- β-Si₃N₄(0001) with NH₂ and NH coverages of 6.0 and 6.0 nm⁻², etch step (*N)2(*NH)Si(OCH3) + HF(g) → (*N)2(*NH)SiF + CH3OH(g) (HF replacing OCH3), cell area 1.50 nm²: r2SCAN+rVV10 (remark: charges from the smooth valence density) QTAIM charge of the reacting Si atom in the transition state 3.08 e, QTAIM charge of the reacting O atom in the transition state -1.32 e, QTAIM charge of the reacting F atom in the transition state -0.81 e, QTAIM charge of the reacting H atom in the transition state 0.70 e
- OH-terminated amorphous SiO₂ (4.1 OH nm⁻²), reaction Hthd → thd* + H* (by O-H scission, opening one of the surface's Si-O bonds; Hthd = 2,2,6,6-tetramethyl-3,5-heptanedione (enol)), surface cell area 1.45 nm²: r2SCAN+rVV10 (remark: one patch of a glass that a learned potential made; the slab has a lower form) q_Bader of the reacting Si atom at the transition state 3.35 e, q_Bader of the reacting H atom at the transition state 0.67 e